At the rVV10 level, orthorhombic NiPtSi2 (Pmn2_1) (remark: doubtful: it includes the strain energy of another functional's geometry) shows an enthalpy of formation of -0.44 eV/atom.

At the PBE+D3(BJ) level, a nanosheet of tetragonal SnCuO2 (P4mm) (1L nanosheet) shows an enthalpy of formation of -0.73 eV/atom.

According to MACE-MPA-0 (machine-learned potential), MoGeSi (Pmn21) has an enthalpy of formation of -0.27 eV/atom.

According to WC, monoclinic Co4Mo2NbHfSi4 (Pm) (remark: doubtful: it includes the strain energy of another functional's geometry) has an enthalpy of formation of -0.68 eV/atom.